{"compound": "HfO4Zr", "space_group": "No. 7", "system": "complex formed by substitutional tantalum on the hafnium site and a zirconium vacancy, an ordered alloy, in its lowest form at each charge", "method": "HSE06 hybrid DFT", "remark": "the supercell may bias an open shell's anisotropy; not checked against measurements", "dE_f/dε_∥ ((001) biaxial strain, tension positive, charge state -4, EF = E_VBM) [meV/%]": -99, "∂E_form/∂ε for [100] uniaxial loading with free lateral relaxation, tensile strain positive, charge -4, Fermi energy at the VBM [meV/%]": 58}
{"compound": "amorphous In-Ga-O with In:Ga = 1:5", "system": "O atom (neighbours Ga at 1.84 Å (which has 4 O), Ga at 1.87 Å (5 O), In at 2.39 Å (6 O)), defect-free, quenched sample 2, 1 eV broadening, energy scale calibrated to ZnO's measured peak", "method": "LAK with a full core hole on r²SCAN geometries", "remark": "such values missed their lab check; a learned potential made the glass", "O K-edge XANES onset energy at σ = 0.25 Mb [eV]": 532.16, "spectral centroid Ec of the oxygen K-edge absorption in the range 528 to 548 eV [eV]": 538.36, "X-ray absorption peak energy Ep (O K edge, 1st of 2 peaks) [eV]": 534.1, "energy position of oxygen K-edge XANES peak 2 of 2 [eV]": 537.6}
{"compound": "Rh thermal ALD on Rh(111) (precursor: Rh(C5H4Et)(CO)2, reactant: N2O)", "system": "doses: 10 Pa for 2 s then 100 Pa for 10 s, with 5 s purges", "method": "a mean-field microkinetic model on RPBE//rev-vdW-DF2 (worse than guessing on published processes)", "remark": "this model missed its lab check; the model has no sink for the precursor's carbon, so any that stays limits growth; unlimited, CVD-like growth from an endless supply of gas, with solid C favoured; not yet steady", "net growth per cycle (GPC) of Rh at 100 °C [atoms/nm²]": 2.8}
{"compound": "baddeleyite-type HfO2", "system": "complex formed by substitutional sulfur on the oxygen site and substitutional sulfur on the oxygen site, charge +1, spin 1/2, on the O site with 3 Hf at a mean 2.08 Å and the O site with 3 Hf at a mean 2.08 Å, about C1 symmetry, nucleus: Hf with 6 O at 2.04 to 2.25 Å and 1 S at 2.55 Å, 5.09 Å from the atom with the most spin", "method": "HSE06 hybrid DFT", "remark": "this charge is never the stable one", "Voronoi spin population of the atom [electrons]": 0.067, "s-orbital spin population in the atom's PAW sphere [electrons]": 0.002, "atomic p spin population ρp (PAW sphere) [electrons]": 0.006, "d-projected spin magnetization within the atom's PAW sphere [electrons]": 0.039}
{"compound": "GaAl7N8", "space_group": "Cm", "system": "Ca on Ga's site, an ordered alloy", "method": "r²SCAN with HSE06 band edges + a polaron self-interaction correction", "remark": "the host's gap may be too narrow; this method missed its lab check", "E(0/-) - E_VBM [eV]": 1.42, "E_CBM - E(0/-) [eV]": 3.81}
{"compound": "borophosphosilicate glass with three B and two P to 14 Si (modelled as Si28B6P4O75)", "system": "reaction B-O + H2S → B-SH + H-O of one molecule with one B-O bond, at one 1.35 Å bond picked as typical, with the attacked B bonded to 3 O, and the leaving O to 1 B and 1 Si at an angle of 142° to the bond", "method": "r²SCAN on r²SCAN+rVV10 geometries", "remark": "not checked against measurements; the glass is a bond-switching model", "ΔE(free molecule + empty glass → pre-reaction complex) [eV]": 0.18}
{"compound": "gas-phase oxidative addition Mo(CH2CHCH2)Cp(CO) + HCl → MoH(CH2CHCH2)CpCl(CO)", "method": "PBE0-D3(BJ)//ωB97X-D3(BJ)", "remark": "the same calculation in ωB97M-V missed its lab check on transition metals' reaction enthalpies; a species has a lower, rearranged form; the path may end in a higher isomer of the product", "ΔH_rxn at 298 K [kJ mol⁻¹]": -129.1}
{"compound": "an As vacancy near the interface of Al2O3 on As-terminated In0.5Ga0.5As(001)", "system": "1.1 Å into the In0.5Ga0.5As from interface 1, the upper As-terminated (001) face of In0.5Ga0.5As against Al2O3, at a site bonded to 1 Al + 1 Ga + 1 In", "method": "HISS", "remark": "one site in one model; not converged with the cell's size; a charge may be bound only by the small cell; the same calculation in HSE06 missed its lab check", "effective correlation energy U for defect charge q = +1 [eV]": 1.05, "effective correlation energy U for defect charge q = 0 [eV]": 0.17}
{"compound": "amorphous InGaZnO4 (cooled at 3 K/ps)", "system": "O atom (bonded to 1 In, 1 Ga and 2 Zn; 3.06 Å from the defect) at interstitial H (charge +1; as a hydroxyl; nearest metals Ga at 2.5 Å, In at 2.7 Å, Ga at 2.9 Å, In at 3.1 Å and Zn at 3.1 Å)", "method": "LAK on r²SCAN geometries", "remark": "such values missed their lab check; a learned potential made the glass", "oxygen-17 quadrupolar coupling C_Q [MHz]": -2.31}
{"compound": "breaking of the Si-Sn bond in a cluster model of SiGeSn, SiH2(OH)-SnH3, on reaction with HF2⁻ in the aqueous phase", "system": "3 further explicit waters, etchant at 1 mol/L, associative path", "method": "DLPNO-CCSD(T)/CBS//B3LYP-D4 plus ωB97M-V/SMD solvation", "remark": "this method missed its lab check; no saddle was found, so a constrained structure stands in for it", "activation free energy from the separated reactants to the first transition state (Si–F bond formation) at 25 °C [kJ mol⁻¹]": 46.6}
{"compound": "amorphous indium gallium zinc oxide with an atomic ratio of In:Ga:Zn = 4:1:1", "system": "O atom (bonded to 4 In; 2.80 Å from the defect) at an O vacancy (charge 0; the missing O was bonded to 4 In; nearest metals In at 1.8 Å, In at 2.0 Å, In at 2.4 Å, In at 2.7 Å and In at 3.6 Å)", "method": "r2SCAN meta-GGA", "remark": "not checked against measurements; a learned potential made the glass; it may ionize in a larger cell; with the core hole its sign may differ", "O 1s binding energy shift in the initial-state approximation, relative to the O mean in the pristine film [eV]": -0.34, "ΔEB(O 1s, initial state) with respect to the same site in the defect-free cell [eV]": 0.13}
{"compound": "α-cristobalite SiO2(101) surface with 4.9 single silanol groups per nm²", "system": "band of the O-H stretch of weakly hydrogen-bonded OH bonded to Si (the lower in wavenumber of 2 such; 2 modes per cell) at the reacting site before the step O-H* + SiMe3(OEt) → O-SiMe2(OEt)* + CH4, 1.6 nm² cell", "method": "DFT (PBEsol)", "mean length of the bonds involved in the stretch [Å]": 0.985}
{"compound": "bare W(110) surface", "system": "band of the bend of CH bonded to two C and Ru (mixed with the C-C stretch of CH bonded to two C and Ru; the highest in wavenumber of 6 such; 2 modes per cell) at the reacting site after the step RuCp2 → Ru(C5H5)* + C5H5*, 1.1 nm² cell", "method": "DFT (PBEsol)", "remark": "such values missed their lab check in r2SCAN+rVV10; the product may have lower forms", "harmonic vibrational frequency (intensity-weighted average) [cm-1]": 1405}
{"compound": "gas-phase dissociation Cu(nacnac)(NCMe) → Cu(nacnac) + MeCN", "system": "NCMe: acetonitrile, nacnac: N,N'-dimethyl-2,4-pentanediiminato", "method": "ωB97M-V//ωB97X-D3(BJ)", "remark": "not checked against measurements", "bond dissociation energy (BDE) at 0 K [eV]": 0.83}
{"compound": "bixbyite In2O3", "space_group": "No. 206", "system": "substitutional tellurium on the oxygen site, net spin 1 μB at charge +1 and 0 μB at charge 0", "method": "HSE06 + one-dimensional multiphonon theory", "remark": "one charge is never the lowest (negative U); the host also self-traps holes; from an extrapolated curve; depends on where the coupling is taken; such values missed their lab check badly, and real capture can be far faster", "hole trapping cross-section at 300 K, direct multiphonon mechanism, trap charge 0 before capture [cm²]": 5.9e-20, "hole trapping cross-section at 150 K, direct multiphonon mechanism, trap charge 0 before capture [cm²]": 8.1e-21, "hole trapping cross-section at 450 K, direct multiphonon mechanism, trap charge 0 before capture [cm²]": 3.3e-19, "direct multiphonon rate coefficient for hole capture at T = 300 K into the defect with initial charge q = 0 [cm³/s]": 3.1e-13, "local Arrhenius activation energy of the cross-section for capturing a hole at charge 0, near 300 K [eV]": 0.10}
{"compound": "SiCl3CH2CH3 + Zn(C2H5)2 → SiCl2(CH2CH3)2 + Zn(C2H5)Cl (gas-phase ligand exchange)", "method": "r²SCAN-D4//ωB97X-D3(BJ)", "remark": "not checked against measurements", "ΔH_rxn at 298 K [kJ mol⁻¹]": -83.9}
{"compound": "ZnF2(110)", "system": "ligand transfer F* + NbCl5 → Cl* + NbFCl4, which hands Cl to a top Zn atom (originally bonded to 5 F), 1.65 nm² cell", "method": "r²SCAN+rVV10", "remark": "this method missed its lab check on barriers; a higher saddle may lie on the way; a lower path may exist; the saddle may be that of another motion", "forward activation barrier starting from the adsorbed reactant [eV]": 0.68, "ΔETS (relative to the separated reactants) [eV]": -1.06, "reverse activation energy from the adsorbed products [eV]": 0.76}
{"compound": "MgO", "space_group": "No. 225", "system": "complex formed by substitutional aluminum on the magnesium site and hydrogen in an interstitial position, charge +1, spin 1/2, about Cs symmetry, nucleus: Mg with 1 H at 1.87 Å and 6 O at 2.07 to 2.20 Å, 1.87 Å from the atom with the most spin, mean of 2 alike", "method": "PBEsol on HSE06 geometries", "remark": "this charge is never the stable one; the isotropic part lacks core polarization", "A_iso(²⁵Mg) [MHz]": 0.29, "²⁵Mg axial hyperfine parameter b (A∥ = a + 2b) [MHz]": -0.68}
{"compound": "gas-phase dissociative ionization e⁻ + CrO2(NEtMe)2 → CrO(NEtMe)2 + O⁺ + 2 e⁻", "method": "r²SCAN-D4//ωB97X-D3(BJ)", "remark": "not checked against measurements; the double hybrid and the other functionals disagree", "thermodynamic threshold energy at 0 K [eV]": 19.40}
{"compound": "gas-phase dissociation WHEt5⁻ (rearranged) → WEt5 + H⁻", "method": "ωB97M-V//ωB97X-D3(BJ)", "remark": "not checked against measurements", "fragmentation energy at 0 K [eV]": 2.65}
{"compound": "the reaction PtF6* + H* → PtF5* + HF* on Pt(111)", "method": "r²SCAN+rVV10//rev-vdW-DF2", "remark": "this method puts whole depositions too far uphill", "reaction energy E_rxn, non-interacting separate adsorbates [eV]": -0.64}
{"compound": "amorphous Ga-Zn-O with Ga:Zn = 2:1", "system": "O atom (bonded to 3 Ga; 2.64 Å from the defect) at an O vacancy holding one H (charge -1; as H on metal; the missing O was bonded to 2 Ga and 2 Zn; nearest metals Ga at 1.8 Å, Zn at 2.1 Å, Zn at 2.1 Å, Ga at 2.4 Å and Ga at 3.3 Å)", "method": "r2SCAN meta-GGA", "remark": "not checked against measurements; a learned potential made the glass; metals trap two of the electrons; includes a lasting rearrangement of the glass; without the cell's charged background, about 0.2 eV higher per unit of positive charge; with the core hole its sign may differ", "O 1s binding energy shift in the initial-state approximation, relative to the O mean in the pristine film [eV]": 0.10, "ΔEB(O 1s, initial state) with respect to the same site in the defect-free cell [eV]": -0.32}
{"compound": "amorphous Ga-Zn-O with Ga:Zn = 1:1", "system": "O atom (bonded to 3 Ga at 1.86 to 1.90 Å) (the lower in coupling of 2 such), defect-free, quenched sample 3", "method": "r2SCAN meta-GGA", "remark": "such values missed their lab check; a learned potential made the glass", "oxygen-17 quadrupolar coupling C_Q [MHz]": 5.89, "electric field gradient asymmetry parameter": 0.35}
{"compound": "wurtzite AlN", "space_group": "No. 186", "system": "substitutional palladium on the aluminum site, charge +2, spin 1/2, about Cs symmetry, nucleus: Al with 4 N at 1.87 to 1.96 Å, 3.21 Å from the atom with the most spin, mean of 2 alike", "method": "HSE06 hybrid DFT", "remark": "the isotropic part lacks core polarization", "smallest-magnitude principal value of the ²⁷Al hyperfine tensor [MHz]": 3.14, "²⁷Al principal hyperfine constant Aii (middle in magnitude) [MHz]": 3.75, "largest-magnitude principal component of A(²⁷Al) [MHz]": 5.38}
{"compound": "Hf2Si2O5N2 glass", "system": "reaction Hf-O + HCl → Hf-Cl + H-O of one molecule with one Hf-O bond, at one 2.22 Å bond picked as typical, with the attacked Hf bonded to 4 O and 2 N, and the leaving O to 1 Si and 2 Hf at angles of 93° and 135° to the bond", "method": "PBE0-D3(BJ) on r²SCAN+rVV10 geometries", "remark": "a learned potential made the glass; the molecule splits at another bond first", "calculated Eg (supercell, Γ, product state) [eV]": 5.20}
{"compound": "the reaction CH3NC(CH3)NCH2* → CH3NC(CH3)NCH* + H* on Al/Ru-terminated RuAl(110)", "method": "optB88-vdW//rev-vdW-DF2", "remark": "not checked against measurements", "reaction energy E_rxn, non-interacting separate adsorbates [eV]": -0.51}
{"compound": "SiH3SiH2* → SiH3* + SiH2* on Cl-precovered, Si-terminated Mo3Si(110) (4.4 Cl/nm²)", "system": "1.35 nm² cell", "method": "harmonic transition-state theory on optB88-vdW//rev-vdW-DF2", "remark": "the same calculation in rev-vdW-DF2 missed its lab check on clean surfaces' barriers", "log10 of the reverse rate coefficient in s⁻¹ per surface site at 300 °C, for unit coverages of the reacting species": 6.0}
{"compound": "amorphous In-Ga-O with In:Ga = 2:1", "system": "O atom (bonded to 3 In and 1 Ga; 3.48 Å from the defect) at interstitial H (charge +1; as a hydroxyl; nearest metals In at 2.5 Å, In at 2.7 Å, Ga at 2.7 Å, In at 2.7 Å and In at 2.9 Å)", "method": "HSE06 on r²SCAN geometries", "remark": "such values missed their lab check; a learned potential made the glass", "oxygen-17 quadrupolar coupling C_Q [MHz]": 2.64}
{"compound": "reactant complex of the gas-phase reaction MoO2(acac)2 + C6H5OH → MoO2(OC6H5)(acac) + Hacac", "system": "singlet; second reactant: a molecular model of a phenolic hydroxyl; surface modeled: an oxidised carbon mask, or a resist; Hacac: acetylacetone (enol), acac: acetylacetonate", "method": "ωB97X-D3(BJ)", "d(Mo–O) for the bond broken by the reaction [Å]": 1.98, "Mayer bond index of the Mo-O bond that the reaction cleaves": 1.05, "d(H–O) for the bond broken by the reaction [Å]": 0.98, "Mayer bond index of the H-O bond that the reaction cleaves": 0.93, "distance between the Mo and O atoms that become bonded in the reaction [Å]": 3.82, "Mayer bond index of the Mo-O bond that the reaction creates": 0.00}
{"compound": "a shorted capacitor of polar (Pca21) Hf0.5Zr0.5O2 (001) between O-ended IrO2(100) electrodes", "system": "8 cation planes thick, ordered alloy, rutile IrO2 strained to fit the film, abrupt single-domain model, polarization counted from cubic fluorite, with 1/2 O removed for each outermost cation at its top interface, at the top electrode", "method": "LDA on r²SCAN+rVV10 geometries", "remark": "the same calculation in r2SCAN+rVV10 missed its lab check; an electrode reconstructed; includes any change in the interface's bonding", "electron barrier with polarization pointing away from the electrode minus that with it pointing toward the electrode [eV]": 0.61}
{"compound": "m-O2Zr", "system": "substitutional technetium on the zirconium site, net spin 1 μB at charge -4 and 0 μB at charge -5", "method": "HISS", "remark": "one charge is never the lowest (negative U); such barriers missed their lab check, and real ones can be far lower", "classical electron trapping barrier from configuration-coordinate potential energy curves, defect charge -4 before capture [eV]": 0.05, "non-radiative electron-capture barrier by Marcus theory, starting from charge state -4 [eV]": 0.05}
{"compound": "gas-phase ion-pair formation e⁻ + CrO2(NMe2)2 → CrO2(NMe2)⁻ + NMe2⁺ (rearranged) + e⁻", "method": "PBE0-D3(BJ)//ωB97X-D3(BJ)", "remark": "not checked against measurements; the double hybrid and the other functionals disagree", "thermodynamic threshold energy at 0 K [eV]": 6.11}